Simulation summary

r²SCAN+rVV10 run on cubic Tl2S (thallous sulfide) (Fd-3m) finished: formation enthalpy = -0.41 eV/atom; vs measured: Tl2S (R-3): formation enthalpy = -22.7 kcal/mol (298 K)
DFT (r2SCAN) run on TiNb15Co16Ge12Si4 (Pm) finished: K0 = 205 GPa
DFT (r2SCAN) run on cubic TiFeRuSi (F-43m) finished: G-modulus = 149 GPa, E = 373 GPa
r²SCAN+rVV10 run on tetragonal ZnBe3Se4 (I-42m) finished: crystal density = 4.61 g/cm3, energy relative to competing phases = 13 meV/atom, cohesive energy = 3.91 eV/atom